DFT results

Crystal & Symmetry & System & Functional & Remark & Result \\
\hline
Pt$_2$Al$_3$ & P-3m1 & self-supporting film (orientation (01-12), thickness 0.42 nm), 6-layer slab at 300 K, current in the [2-1-10] direction, from site projections within atomic spheres & r²SCAN & - & G$_{layer}$/G$_{total}$ (ballistic, layer 1 from the top, Al) 4.6 %; layer-resolved ballistic conductance fraction (layer 2 from the top, mixed Al–Pt plane) 41.2 %; G$_{layer}$/G$_{total}$ (ballistic, layer 3 from the top, Al) 4.3 % \\
interstitial O atom in the vicinity of the SiO$_2$/Si$_3$N$_4$ interface & - & z = 1.5 Å into a-Si$_3$N$_4$ (z = 0 at interface 2), nearest bonded atoms 3 Si at q = +2 and 2 Si at q = -2 & TASK & one site in one model; the defect moves or rebonds away from this site; its depth differs with its charge; the same calculation in HSE06 missed its lab check & (0/-2) charge transition level above the a-Si$_3$N$_4$ VBM 1.21 eV \\
SiO$_2$(101) (α-cristobalite, 4.9 single silanols/nm²) & - & band of the antisymmetric Si-O stretch of O bonded to two Si (one mode per cell) at the reacting site before the step O-SiMe3* + Si2Cl6 → O-Si(SiCl3)Cl2* + SiMe3Cl (earlier: SiMe3(NMe2) binds at O-H and loses NMe2 as HNMe2; SiCl3 = trichlorosilyl), 1.6 nm² surface cell & PBEsol & such values missed their lab check in r2SCAN+rVV10 & ω$_{harm}$ 1056 cm^-1 \\
non-crystalline In–Ga–Zn oxide with [In]:[Ga]:[Zn] = 3:1:2 & - & metal with a share of the trapped electrons at an O vacancy holding one H (charge -1; with two electrons trapped on metals) & HSE06 ΔSCF on r2SCAN geometries & not checked against measurements; a learned potential made the glass; without the cell's charged background, about 0.2 eV higher per unit of positive charge; most sites may ionize in a larger cell; some sites aren't minima in HSE06; most sites are probably less stable than at charge +1 & Ga 2p XPS binding-energy shift from the element's average in the defect-free film (mean over 6 Ga-occupied sites) -0.62 eV; lower end of the range of Ga 2p binding-energy shifts ΔE$_b$ at 6 Ga sites (zero at the Ga mean of the film without defects) -0.93 eV; Ga 2p core-level binding energy shift relative to the Ga average in the defect-free film (maximum over 6 sites where the atom is Ga) -0.38 eV \\